Within PBEsol, S1 Zn1 in P3m1 is found to have a lowest optical phonon at the zone centre (negative if imaginary) of 11.88 cm⁻¹.
Al1 Cu4 in R-3m was studied in LAK, where its density of states within about 0.2 eV of the Fermi level equals 0.301 states/eV per atom.